Within MACE-MPA-0 (machine-learned potential), cubic strontium titanium trioxide in Pm-3m (+2.4% uniaxial strain parallel to [110]) is found to have a strain energy per atom of 5.726 meV per atom and an axial stress under uniaxial loading (tensile positive) of 6.172 GPa.

Within CHGNet 0.3.0+D3(BJ) (machine-learned potential), monoclinic MoS6W2 in Cm ((001)-plane biaxial strain: -1.2%) is found to have a strain energy per atom of 1.676 meV per atom and a ⟨σ_∥⟩ (tension positive) of -1.265 GPa.

Within SevenNet-l3i5 (machine-learned potential), CaZn3O4 in R3m (-2.4% uniaxial strain along [11-20]) is found to have a strain energy per atom of 2.236 meV per atom and an axial stress under uniaxial loading (tensile positive) of -2.256 GPa.

Na4SnO4 in P-1 (+2% uniaxial strain along [001], other dimensions held) was studied in PBE, where its strain energy per atom equals 1.252 meV per atom and its axial stress under uniaxial loading (tensile positive) equals 1.446 GPa.